Formula, Space group, Case, Method, Remark, Result
free-standing (101) slab of polar orthorhombic (Pca21) Hf0.5Zr0.5O2 with 8 cation layers, -, "polar axis c, Hf and Zr in alternate planes, at +3% biaxial strain, with 1 × (OH⁻ added on the positive face and H⁺ added on the negative face) per 39 Å² cell", one-shot HSE06 on r²SCAN+rVV10 orbitals and geometries, not checked against measurements; includes the effect of the field from its faces' net charge, "excess energy per surface area (mean of both faces, relative to the equally strained crystal and free H2O at 0 K) 1.142 J/m²; energy relative to the bulk monoclinic (P21/c) phase without strain and free H2O at 0 K 475.1 meV per cation; formation energy per pair of surface charges from the clean film and H2O (negative when energetically favoured) -2.188 eV"
GaF3⁺ + C2H4 + 2e⁻ channel in electron ionization of gas-phase GaF3(C2H4), -, -, ωB97M-V//ωB97X-D3(BJ), not checked against measurements, minimum energy thermochemically required for the reaction at 0 K 14.54 eV
gas-phase dissociative ionization e⁻ + Zr(OtBu)2 → Zr(OtBu)⁺ + OtBu + 2 e⁻, -, -, ωB97M-V//ωB97X-D3(BJ), not checked against measurements; spin-contaminated, minimum energy thermochemically required for the reaction at 0 K 10.86 eV
the gas-phase dissociative electron attachment e⁻ + SiEt4 → SiEt3⁻ + C2H5, -, -, PBE0-D3(BJ)//ωB97X-D3(BJ), not checked against measurements, minimum energy thermochemically required for the reaction at 0 K 2.73 eV
wurtzite GaN with 8.33% Lu on the cation sublattice, -, "(0001) film at +1% biaxial strain, one quasi-random Ga44Lu4N48 cell, uniform polarization reversal through the layered hexagonal structure", r²SCAN+rVV10, this method missed its lab check; real films switch at far lower fields, "ideal coercive field from the steepest point of the switching energy profile, forward 37.8 MV/cm; Ec (intrinsic, max. path slope, backward) 37.8 MV/cm"
"anatase TiO2:Al,Li (1 Al replacing Ti, 1 interstitial Li, 8-formula-unit cell)", -, "lowest arrangement found, stress-free, space group P222", DFT-LDA, not checked against measurements, computed band gap 2.03 eV
the gas-phase reaction AlCl2(OMe) → AlHCl2 + HCHO, -, -, PBE0-D3(BJ), not checked against measurements; the saddle lies below the separated products, "enthalpy of activation, ΔH‡, at T = 298 K for one step 179.8 kJ/mol; ΔS^‡ for one step at 298 K, 1 bar -9 J/(mol K)"
zinc-blende aluminum arsenide, F-43m, "Br on the As site, in the growth that favours it most, with chemical potentials relative to the elements of -1.67 eV for Br and -1.25 eV for As", r²SCAN with HSE06 band edges, not checked against measurements, energy of formation for net charge +2 with the electron chemical potential at the VBM -0.32 eV; energy of formation for net charge +1 with the electron chemical potential at the VBM 1.26 eV; energy of formation for net charge 0 with the electron chemical potential at the VBM 3.11 eV; energy of formation for net charge -1 with the electron chemical potential at the VBM 5.44 eV; energy of formation for net charge -2 with the electron chemical potential at the VBM 7.84 eV; E_form (EF at midgap) 1.77 eV